Computed values

Ba2Zn4AlSi3 (P-4m2) by r2SCAN meta-GGA => colour CIELAB (L*) 76, colour CIELAB (a*) 1, colour CIELAB (b*) -6, colour CIELAB (C*) 6
NaRhBi (P4/nmm, no. 129) by r2SCAN meta-GGA => colour CIELAB (L*) 72, colour CIELAB (a*) 1, colour CIELAB (b*) 6, colour CIELAB (C*) 6
DyScSb (P4/nmm) by r2SCAN+rVV10 => colour CIELAB (L*) 67, colour CIELAB (a*) 4, colour CIELAB (b*) 0.00, colour CIELAB (C*) 4
SrFe4Al8 (I4/mmm, no. 139) by r2SCAN meta-GGA => colour CIELAB (L*) 75, colour CIELAB (a*) 3, colour CIELAB (b*) -3, colour CIELAB (C*) 4
ZrTi2InN (P4/mmm, no. 123) by r2SCAN meta-GGA => colour CIELAB (L*) 78, colour CIELAB (a*) -3, colour CIELAB (b*) 1, colour CIELAB (C*) 4
TiNbMnRh (P4mm, no. 99) by r2SCAN meta-GGA => colour CIELAB (L*) 81, colour CIELAB (a*) 2, colour CIELAB (b*) 4, colour CIELAB (C*) 4
LaAg2 (Imma, no. 74) by r2SCAN meta-GGA => colour CIELAB (L*) 81, colour CIELAB (a*) 0.00, colour CIELAB (b*) 9, colour CIELAB (C*) 9
Fe3Co3Ni2 (Immm) by r2SCAN meta-GGA => colour CIELAB (L*) 79, colour CIELAB (a*) 2, colour CIELAB (b*) 0.00, colour CIELAB (C*) 2
MgCu5Ge2 (P4/mmm) by r2SCAN meta-GGA => colour CIELAB (L*) 82, colour CIELAB (a*) -3, colour CIELAB (b*) -2, colour CIELAB (C*) 4
Sr2CaSn8 (C2/m, no. 12) by r2SCAN meta-GGA => colour CIELAB (L*) 81, colour CIELAB (a*) 0.00, colour CIELAB (b*) -2, colour CIELAB (C*) 2
Ca2YMg2 (Cmmm, no. 65) by r2SCAN meta-GGA => colour CIELAB (L*) 80, colour CIELAB (a*) 2, colour CIELAB (b*) 10, colour CIELAB (C*) 10
SrRhAl4 (Pmma, no. 51) by r2SCAN meta-GGA => colour CIELAB (L*) 79, colour CIELAB (a*) 1, colour CIELAB (b*) -1, colour CIELAB (C*) 2
SnNb3O6 (P63/mcm) by r2SCAN meta-GGA => colour CIELAB (L*) 59, colour CIELAB (a*) 1, colour CIELAB (b*) -7, colour CIELAB (C*) 7
LiNiCo2F8 (Cmmm, no. 65) by r2SCAN+U => colour CIELAB (L*) 28, colour CIELAB (a*) 2, colour CIELAB (b*) -4, colour CIELAB (C*) 4
Hf2TaIr (P4/mmm, no. 123) by r2SCAN meta-GGA => colour CIELAB (L*) 78, colour CIELAB (a*) 2, colour CIELAB (b*) 9, colour CIELAB (C*) 10
Pd6Pt5In (Cmmm, no. 65) by r2SCAN meta-GGA => colour CIELAB (L*) 87, colour CIELAB (a*) 1, colour CIELAB (b*) 5, colour CIELAB (C*) 5